{"formula": "(010) monoclinic Cl2CsFHg surface", "sg": "P21/m, no. 11", "case": "film thickness 4.5 Å", "xc": "optB88-vdW", "remark": "doubtful: it includes the strain energy of another functional's geometry", "γ_surf [J/m^2]": 0.26}